DFT (r2SCAN) run on TiN in Fm-3m, No. 225, in uniaxial strain normal to (110), lateral lattice held (remark: not checked against measurements; run without spin, though a magnetic state lies lower at the highest stress; approximate; only a few wavevectors were tested) finished: Cauchy stress at the first lattice instability (soft-phonon type) = 35.8 GPa, tensile ε_eng at instability onset = 8.6 %
DFT (r2SCAN) run on AlNi in Pm-3m, No. 221, in uniaxial strain normal to (111), lateral lattice held (remark: not checked against measurements; approximate; only a few wavevectors were tested) finished: Cauchy stress at the first lattice instability (soft-phonon type) = 25.1 GPa, tensile ε_eng at instability onset = 12.1 %
DFT (r2SCAN) run on GaN in P6_3mc, No. 186, wurtzite structure, in biaxial tension in (11-20), equal strains in the plane, free along its normal (remark: not checked against measurements; approximate; only a few wavevectors were tested) finished: elastic-instability-limited theoretical strength (true stress) = 33.7 GPa, equibiaxial engineering strain at the onset of instability = 12.9 %
DFT (r2SCAN) run on CaF2 in Fm-3m, No. 225, fluorite-type structure, in tension along [110], other stresses relaxed (remark: not checked against measurements; approximate; only a few wavevectors were tested) finished: Cauchy stress at the first lattice instability (soft-phonon type) = 9.24 GPa, tensile ε_eng at instability onset = 11.4 %
DFT (r2SCAN) run on WSi2 in I4/mmm, No. 139, C11b structure, in tension along [110], other stresses relaxed (remark: not checked against measurements; approximate; only a few wavevectors were tested) finished: Cauchy stress at the first lattice instability (soft-phonon type) = 34.5 GPa, tensile ε_eng at instability onset = 11.0 %
DFT (r2SCAN) run on Si3N4 in P6_3/m, No. 176, β-Si3N4-type structure, in biaxial tension in (11-20), equal strains in the plane, free along its normal (remark: not checked against measurements; approximate; only a few wavevectors were tested) finished: elastic-instability-limited theoretical strength (true stress) = 49.8 GPa, equibiaxial engineering strain at the onset of instability = 16.3 %
DFT (r2SCAN) run on CoSi2 in Fm-3m, No. 225, fluorite-type structure, in tension along [100], other stresses relaxed (remark: not checked against measurements; run without spin, though a magnetic state lies lower at the highest stress; approximate; only a few wavevectors were tested) finished: Cauchy stress at the first lattice instability (soft-phonon type) = 14.4 GPa, tensile ε_eng at instability onset = 13.9 %
DFT (r2SCAN) run on MoSi2 in I4/mmm, C11b structure, in biaxial tension in (100), equal strains in the plane, free along its normal (remark: not checked against measurements; approximate; only a few wavevectors were tested) finished: Cauchy stress at the first lattice instability (soft-phonon type) = 29.3 GPa, equibiaxial engineering strain at the onset of instability = 8.9 %